compound	symmetry	method	effective mass of electrons [m_e]
PbFCl-type lanthanum fluoride sulfide	-	DFT (r2SCAN)	0.49
C₁₈H₁₂F₄	P1̄	r2SCAN+rVV10	2.30
Rb₃H₂(BH₄)	Cmc2₁	DFT (r2SCAN)	1.30
P₁₅H	P1̄	r2SCAN+rVV10	0.80
C₁₆H₁₄MnN₈	P2₁/c	r2SCAN+rVV10	6.40
C₁₂H₁₄Cl₂I₄N₂Pb	P2₁/c	r2SCAN+rVV10	0.53
Mg₂CoNpO₆	R3	r2SCAN+U	4.20
LiHgBr₃	Cmc2₁	r2SCAN+rVV10	0.47
KCa₂AcSe₄	P2/m	r2SCAN+rVV10	0.48
CuBrCl	Cm	r2SCAN+rVV10	5.50
CaIn₂Te₄	Cccm	r2SCAN+rVV10	0.31
Na4PdP2S8	P-1	DFT (r2SCAN)	3.30
YbHf(PO₄)₂	C2/m	DFT (r2SCAN)	1.10
MgRu2O6	P-31m	DFT (r2SCAN)	2.10
C₁₅H₁₅Cl₂N₃O₄	P1̄	r2SCAN+rVV10	5.90
HoPtSb	F-43m	DFT (r2SCAN)	0.07
Ra₂Cu(OH)₆	P2₁/c	DFT (r2SCAN)	13.00
C₆H₉N₁₅O₄	P1̄	r2SCAN+rVV10	25.00
ternary skutterudite Rh2Ge3Se3	R-3	DFT (r2SCAN)	1.20
SmZnAsO	P4/nmm	DFT (r2SCAN)	0.28
V2Cl3F	C2/m	r2SCAN+U+rVV10	6.80
K3ReClF6	P4/mbm	DFT (r2SCAN)	23.00
Cs₅AlH₈	I4̄	r2SCAN+rVV10	1.70
LiTbSe2	R-3m	DFT (r2SCAN)	0.44
Cs₂Ag₂PuSe₄	C2/m	r2SCAN+rVV10	6.60
LaMgAuP₂	P3m1	DFT (r2SCAN)	0.50
InCrS₂	Cm	DFT (r2SCAN)	1.30
Rb2AuSb	Cmcm	r2SCAN+rVV10	0.42
Li3DyEr2S6	C2/m	DFT (r2SCAN)	0.47
BaSr₂SnSe₄	Imma	r2SCAN+rVV10	0.36
RbTlGa₂Br₈	R3̄	r2SCAN+rVV10	0.51
AcScWO₆	P3̄1c	DFT (r2SCAN)	2.80